We ran PBEsol on BaSrZn₂Ge₂ (P3̄m1, No. 164) (remark: doubtful) and found that its electron-phonon resistivity at 300 K is 74.9 μΩ-cm. We ran r2SCAN on NaIn₂GaI₄ (P2/m, No. 10) (+0.75% [001] uniaxial strain) and found that its calculated minimum direct energy gap is 1.637 eV.